optB86b-vdW on r2SCAN geometries run on ZrB2 in #191, Ca in solid solution, chemical-potential range limited by precipitation of the pure elements or by vacancies forming spontaneously, without other compounds as competing phases (remark: the same calculation in r2SCAN missed its lab check; may not be converged with the cell's size; this route is in doubt) finished: activation energy for Zr-vacancy-mediated diffusion at equilibrium under Zr-rich conditions, referenced to the most stable site = 11.33 eV, equilibrium activation energy for diffusion by the Zr vacancy mechanism, relative to its most stable site (B-rich limit) = 8.17 eV